Calculated properties

When the aqueous conversion of [Ru(NH3)5(H2O)2]⁴⁺ (capped octahedral, singlet) to [Ru(NH3)5(H2O)]⁴⁺ (octahedral, triplet) (reaction balanced with liquid water) is calculated with ωB97M-V/SMD//B3LYP-D4 with 12 explicit outer waters and a learned potential's vibrations (remark: not checked against measurements; unsure by about 10 kJ/mol), the standard-state Gibbs free energy change (25 °C) is 20.0 kJ/mol.
We ran r2SCAN on r2SCAN+rVV10 geometries on an unsupported (101) nanosheet comprising 6 cationic layers of t-HfO2 (P42/nmc) (indexed on a 3.6 × 3.6 × 5.2 Å cell, with 2 H2O taken up on each face, doped with 1 Si for Hf per 45 Å² cell, dopants in the second cation layer at the face with the lower vacuum level before doping) (remark: not checked against measurements; sensitive to the arrangement of H) and found that its doping-induced shift in the vacuum-level offset (high-E_vac side minus low-E_vac side, as assigned before doping) is 0.72 eV.
We ran DFT (r2SCAN) on the P_Si–V_Si complex in low quartz (silica) (net spin moment: 0 μB for charge -1, 1 μB for charge -2) (remark: a lower electronic state was found; one charge is never the lowest (negative U); one vibration describes it poorly; such values missed their lab check) and found that its Huang-Rhys parameter for charge state -1, from the relaxed geometry of charge state -2 is 73, its effective mode energy in charge state -1, one-dimensional -1/-2 configuration coordinate is 34 meV and its effective mode energy in charge state -2, one-dimensional -1/-2 configuration coordinate is 19 meV.
When the Ta_Sb defect in stibnite antimony trisulfide in Pnma, orthorhombic (Wyckoff 4c, CN = 5 (S), d_avg = 2.70 Å) is calculated with r2SCAN+rVV10, the shortest Ta–S separation, defect charge +2 is 2.36 Å, the off-center displacement of Ta (charge state +2) is 0.25 Å, the shortest Ta–S separation, defect charge +1 is 2.44 Å, the off-center displacement of Ta (charge state +1) is 0.24 Å, the shortest Ta–S separation, defect charge -1 is 2.37 Å and the off-center displacement of Ta (charge state -1) is 0.27 Å.
When a near-interface Si_C defect in Al2O3/4H-SiC(0001) (3.2 Å from interface 2 toward the 4H-SiC bulk, C face (000-1) of 4H-SiC in contact with Al2O3, Si-coordinated site, CN = 4) is calculated with hybrid DFT (HSE06) (remark: one site in one model; a metastable level; this method missed its lab check; includes rebonding), the ε_vert(-1 → 0) − E_VBM of 4H-SiC is 1.15 eV, the E_rel (q: -1 → 0, after the vertical transition) is 1.79 eV and the mass-weighted atomic displacement on charge capture or emission, ΔQ (0/-1) is 9.0 amu^½ Å.
When an O vacancy near the interface of Al2O3/SiO2 on the Si(001) substrate (2.6 Å inside the a-SiO2 layer, measured from interface 4 at the lower Si (001) face, site with 2 Si neighbours) is calculated with TASK (remark: one site in one model; the defect moves or rebonds away from this site; the same calculation in HSE06 missed its lab check), the effective correlation energy U_eff at charge state +1 is -1.05 eV.
We ran DFT (r2SCAN) on In-site-doped InSb (F-43m) with 4.5×10²⁰ Zn atoms per cm³ (3.12% of that sublattice) (without spin-orbit coupling, r2SCAN+rVV10 cell size and shape kept as before doping, periodically spaced neutral dopants) (remark: the same calculation in HSE06 missed its lab check) and found that its Moss–Burstein shift from rigid-band doping of the pure host to the same hole concentration is 0.404 eV, its rigid-band optical mass of the undoped host at the same hole density is 0.375 m_0 and its unscreened plasma energy of the undoped host in the rigid-band approximation at the same hole concentration is 1.29 eV.
When a Ru atom (in a molecule with no bond to the surface; bonded to 10 C) of intact adsorbed Ru(EtCp)2 on non-crystalline HfO2 carrying 6.7 OH per nm² of surface (coverage 0.84 × 10¹⁴ cm⁻²) is calculated with r2SCAN on r2SCAN+rVV10 geometries (remark: one small patch, and a learned potential made the glass), the Bader atomic charge q(Ru) in the electronic ground state is 0.56 e, the Bader charge on core-ionised Ru, counting the hole's positive charge is 0.35 e and the adsorbate's uptake of Bader electrons in response to core ionisation (overstates the charge transfer) is 0.08.
We ran G0W0@ωB97X-D3(BJ)//ωB97X-D3(BJ) on gaseous MoF2Cl4 (name: tetrachlorodifluoromolybdenum) (remark: not checked against measurements) and found that its EB of occupied level 7 (numbered from the HOMO, degenerate levels grouped) is 15.1 eV, its EB of occupied level 8 (numbered from the HOMO, degenerate levels grouped) is 15.6 eV, its EB of occupied level 9 (numbered from the HOMO, degenerate levels grouped) is 15.7 eV, its EB of occupied level 10 (numbered from the HOMO, degenerate levels grouped) is 15.7 eV, its EB of occupied level 11 (numbered from the HOMO, degenerate levels grouped) is 16.9 eV and its EB of occupied level 12 (numbered from the HOMO, degenerate levels grouped) is 18.3 eV.
We ran DFT (r2SCAN) on W diffusion via vacancies in AlSc in Pm-3m, cubic (substituting for Al, as a complex with a vacant Al site) and found that its tungsten Bader net charge in the minimum-energy state is -2.03 e, its W magnetic moment in the lowest-energy configuration is 0 μ_B, its defect-induced volume change upon relaxation, lowest-energy state is -3.7 Å^3, its nearest tungsten-scandium separation in the lowest-energy state is 2.89 Å and its nearest tungsten-aluminum separation in the lowest-energy state is 3.27 Å.
When a Ga atom (bonded to 5 O; 3.98 Å from the defect) at an O vacancy (charge +2; the missing O was bonded to 3 In; nearest metals In at 2.7 Å, In at 2.7 Å, Ga at 2.8 Å, In at 2.9 Å and In at 3.2 Å) in indium gallium oxide (amorphous, 1 In per 1 Ga) is calculated with HSE06 on r2SCAN geometries (remark: such values missed their lab check; a learned potential made the glass), the ⁷¹Ga quadrupolar coupling constant C_Q is -18.7 MHz.
When the etch reaction SnF4(s) + N2H4(g) → SnF4(N2H4)(g) of bulk SnF4 in I4/mmm is calculated with ωB97M-V//r2SCAN+rVV10 (remark: only r2SCAN+rVV10 has a lab check's verdict), the energy of the overall reaction per atom removed is 0.62 eV.
When an O atom (bonded to 2 In and 2 Zn at 2.01 to 2.32 Å) in indium zinc oxide (amorphous, 1 In per 5 Zn) (pristine, quenched model 4) is calculated with r2SCAN with semicore states (remark: such values missed their lab check; a learned potential made the glass), the ¹⁷O quadrupolar coupling constant C_Q is 3.54 MHz.
When an O atom (bonded to 4 Zn; 2.51 Å from the defect) at an O vacancy with one H 2.2 Å away (charge -1; as H on metal; the missing O was bonded to 1 In and 3 Zn; the metals nearest to the vacant site are Zn at 1.6 Å, In at 1.9 Å, Zn at 2.1 Å, Zn at 2.2 Å and Zn at 3.2 Å) in indium zinc oxide (amorphous, 1 In per 3 Zn) is calculated with HSE06 on r2SCAN geometries (remark: such values missed their lab check; a learned potential made the glass; the structure isn't a minimum in HSE06; it may ionize in a larger cell; metals trap two of the electrons, and in HSE06 such forms are almost never as stable as charge +1), the ¹⁷O quadrupolar coupling constant C_Q is 2.74 MHz.
We ran DD-PBE0 on HSE06 geometries on the Ge_Al–Hf_Al complex in corundum (alumina) (charge -1, spin 1/2, about C3 symmetry, nucleus: O with 4 Al at 1.81 to 2.02 Å, 4.2 Å from the atom with the most spin, mean of 3 alike) and found that its isotropic hyperfine interaction with the oxygen-17 nucleus is -3.27 MHz, its anisotropic ¹⁷O hyperfine coupling constant b (A∥ = a + 2b) is -0.43 MHz and its integrated spin magnetization in the atom's Voronoi volume is 0.002 electrons.
When the In_Ga–V_N complex in gallium nitride (charge +2, spin 1/2, about Cs symmetry, nucleus: In with 3 N at 2.10 to 2.11 Å, part of the defect and with the most spin) is calculated with DD-PBE0 on HSE06 geometries, the indium-115 quadrupole coupling constant eQV_zz/h is 389 MHz and the integrated spin magnetization in the atom's Voronoi volume is 0.240 electrons.
When BaZrO3 perovskite containing 1 barium vacancy and 1 oxygen vacancy per 8 formula units (lowest-total-energy arrangement found, relaxed lattice and positions, Amm2, c ≥ b ≥ a in pseudocubic axes) is calculated with DFT-LDA (remark: not checked against measurements), the unit-cell edge length a is 4.125 Å, the b-axis length is 4.125 Å, the c lattice parameter is 4.159 Å, the cell volume per formula unit is 70.78 Å^3, the average bond angle at anions shared by neighboring octahedra is 169.6 ° and the largest departure of a unit-cell angle from 90° is 0.2 °.
When hexagonal SiC (4H, P6₃mc) with 3.0×10²¹ Mn atoms/cm³ occupying 6.25% of the C positions (q = 0 dopants repeated periodically, hexagonal site bonded to 4 Si, r2SCAN lattice constants of the undoped host, Cₛ site symmetry, spin-orbit omitted) is calculated with DFT (r2SCAN) (remark: not checked against measurements; another form is close in energy, and other methods may prefer it), the theoretical mean energy of the lowest minority-spin impurity band in the gap above the valence band edge is 0.13 eV, the theoretical lower band edge of the lowest impurity band in the minority-spin channel inside the gap, above the valence-band top is -0.29 eV, the theoretical top of the lowest impurity band in the minority-spin channel in the band gap, measured from the valence band maximum is 0.40 eV, the occupation of the lowest in-gap minority-spin impurity band is 100 %, the Mn-projected weight of the lowest spin-minority gap impurity band is 49 % and the contribution from atoms neighbouring the Mn impurity to the lowest-lying minority-spin defect band in the gap is 21 %.
We ran DFT (r2SCAN) on the Be_Nb defect in B-niobium pentoxide in C2/c, monoclinic (remark: this charge state isn't settled) and found that its shortest Be–O separation, defect charge 0 is 1.59 Å, its off-center displacement of Be (charge state 0) is 0.90 Å, its shortest Be–O separation, defect charge -3 is 1.53 Å and its off-center displacement of Be (charge state -3) is 0.91 Å.
We ran harmonic transition-state theory on RPBE//rev-vdW-DF2 on the reaction Ru(CH3)Cp(CO)2* + H* → Ru(CH3)(CO)2* + CpH* on Ru(0001) (remark: a ligand is bound by another atom than usual; only an estimate, as no saddle converged) and found that its log10 of the reverse rate coefficient in s⁻¹ per surface site at 300 °C, for unit coverages of the reacting species is 2.9.
When the reaction Si-O + CH3OH → Si-OCH3 + H-O of one molecule with one Si-O bond in phosphosilicate glass (PSG) with P:Si = 1:8 (Si32P4O74 model) (a single typical 1.61 Å bond between the attacked Si (bound to 4 O) and the leaving O (bound to 2 Si, bond angle 162°)) is calculated with r2SCAN+rVV10 (remark: the glass is a bond-switching model), the zero-point energy correction to the pre-reaction complex energy (relative to the free gas and the empty glass) is 0.05 eV, the zero-point correction to ETS, with the free gas and the empty glass as reference is 0.01 eV and the reaction-energy zero-point correction ΔZPE (free gas and pristine glass as reference) is 0.07 eV.
We ran DFT (r2SCAN) on the Ir_Si defect in silicon (net spin moment: 0 μB for charge +1, 1 μB for charge 0) (remark: other motions may carry the capture; the carrier changes its orbital on the way; such barriers missed their lab check, and real ones can be far lower) and found that its Eb (Marcus), electron capture, q = +1 is 0.15 eV.
We ran r2SCAN+rVV10 with HSE06 band edges on the Ir_Zn defect in ordered Mg0.5Zn0.5Se in P-4m2, tetragonal (ordered phase of the alloy) (remark: such peaks were too low in GaN) and found that its vertical emission energy for radiative electron capture by the +1 state is 1.47 eV.
We ran LAK on r2SCAN geometries on an O atom (bonded to 2 In and 1 Zn; 3.69 Å from the defect) at an O vacancy holding one H (charge +1; as H on metal; the missing O was bonded to 2 In and 2 Zn; nearest metals Zn at 2.2 Å, Zn at 2.3 Å, In at 2.3 Å, In at 2.6 Å and In at 3.0 Å) in indium zinc oxide (amorphous, 2 In per 1 Zn) (remark: such values missed their lab check; a learned potential made the glass) and found that its ¹⁷O quadrupolar coupling constant C_Q is 4.33 MHz.
When an O atom (neighbours Ga at 1.85 Å (which has 4 O), Zn at 2.10 Å (4 O), Zn at 2.11 Å (4 O), In at 2.48 Å (6 O); 1.64 Å from the defect) at an O vacancy (charge +2; the missing O was bonded to 1 In, 1 Ga and 2 Zn; nearest metals Zn at 1.9 Å, Zn at 2.2 Å, Ga at 2.4 Å, In at 2.6 Å and Zn at 3.1 Å) in amorphous InGaZnO_x (In/Ga/Zn molar ratio 5/1/6) (broadening of 1 eV, energy axis shifted so the ZnO peak matches experiment) is calculated with LAK with a full core hole on r2SCAN geometries (remark: such values missed their lab check; a learned potential made the glass), the O K-edge XANES onset energy at σ = 0.25 Mb is 531.82 eV, the spectral centroid Ec of the oxygen K-edge absorption in the range 528 to 548 eV is 538.15 eV, the O K-edge XAS peak position (1st of 3 peaks) is 533.6 eV, the O K-edge XAS peak position (peak 2 of 3) is 535.9 eV and the hν at O K-edge XAS peak 3 of 3 is 538.8 eV.
When the aqueous cleavage of the Si-H bond of Si(OSiH3)(SiH3)2-H (a cluster model of silicon's native oxide) by HF with H3O⁺ (3 extra explicit H2O, [preassociated etchant] = 1 M, associative mechanism) is calculated with B3LYP-D4/C-PCM (remark: this method missed its lab check), the G(top) − G(bottom) at 25 °C for the two points that set the ωB97M-V barrier is 94.0 kJ/mol.
We ran ωB97X-D3(BJ) on the MoI4 + SiCl4 → MoClI3 + SiCl3I TS (ligand exchange, gas phase) (along the triplet reaction path) and found that its imaginary frequency magnitude is 42 1/cm, its Hirshfeld charge of the first reactant fragment is 0.14 e and its Nα − Nβ on the first reactant fragment is 1.93.
When a 5-atom Fe cluster on bare WC(0001), ending in W (lowest flat-lying form) is calculated with r2SCAN+rVV10, the min. d(Fe–Fe), intracluster is 2.62 Å, the minimum distance to surface W atoms is 2.46 Å, the total Bader charge of the cluster is -0.42 e, the net spin magnetization of the cluster by Hirshfeld partitioning is 14.6 μ_B and the adhesion energy relative to the free cluster frozen in its supported geometry (positive = bound) is 15.25 eV.
When the substitutional Cl-S pair (both on Mo sites) in molybdenum in Im-3m, cubic (supercell size 108 sites, actual separation 4.49 Å, lattice-site separation 4.46 Å, 1 shared neighboring host atom) is calculated with DFT (r2SCAN) (remark: this method missed its lab check on indium's pairs in Cu and Ag; may not be converged with the k-mesh), the E_bind (> 0 attractive, < 0 repulsive) is -0.022 eV.
We ran rev-vdW-DF2 on an ordered monolayer of the phosphonic acid C12H27O3P (R-PO(OH)2 → RPO3H* + ½ H2, R = dodecyl) on clean (110) facet of RuAl (coverage 3.99 molecules nm⁻², 1 per surface cell) (remark: this kind of calculation missed its lab check; r2SCAN+rVV10's magnetism here may be an artefact) and found that its film thickness from the topmost atom of the uncoated substrate to the topmost atom of the monolayer, ignoring hydrogen is 14.4 Å.
We ran r2SCAN with a full core hole on the mean spectrum of 8 random O atoms in gallium zinc oxide (amorphous, 2 Ga per 1 Zn) (defect-free, melt-quenched sample 6, broadened by 1 eV, energy scale aligned to the experimental peak of ZnO) (remark: not checked against measurements; a learned potential made the glass) and found that its O K-edge XANES peak cross-section (only peak) is 1.09 Mb.
When the Rh_Zn defect in zinc oxide (charge +2, spin 1/2, about Cs symmetry, nucleus: Zn with 4 O at 1.94 to 2.06 Å, 3.42 Å from the atom with the most spin, mean of 2 alike) is calculated with r2SCAN on HSE06 geometries (remark: the isotropic part lacks core polarization), the isotropic part of the zinc-67 hyperfine coupling is 3.88 MHz and the Zn-67 anisotropic HFCC A_dip (A∥ = A_iso + 2A_dip) is 0.93 MHz.